Q: What does r²SCAN + spin-orbit coupling give for MnNi2Zn (Fm-3m)?
A: The spin magnetisation is 1.23 T.

Q: What does r2SCAN give for Ca2Ag2Zn15 (R-3m)?
A: The elastic constant (C11) is 146 GPa, the elastic constant (C12) is 50.5 GPa, the elastic constant (C13) is 45.5 GPa, the elastic constant (C33) is 157 GPa, the elastic constant (C44) is 34.7 GPa and the elastic constant (C14) is -1.1 GPa.